Calculations on In4AlAs3Sb2 [Imm2] with MACE-MPA-0 (machine-learned potential) yield a Hill-averaged shear modulus G_H of 20.13 GPa, a VRH-averaged elastic modulus E of 53.10 GPa, a Poisson's ratio (Hill) of 0.319, a Vickers hardness (empirical model) of 3.039 GPa, a polycrystalline P-wave velocity of 3.837 km/s and an aggregate shear-wave velocity V_S of 1.977 km/s.
With PBEsol, we obtain for NaLi2Rh3Te6 [R-3] a Hill-averaged shear modulus G_H of 25.04 GPa, a VRH-averaged elastic modulus E of 63.55 GPa, a C11 of 115.3 GPa, a C12 of 43.34 GPa, a C13 of 32.62 GPa and a C33 of 38.33 GPa.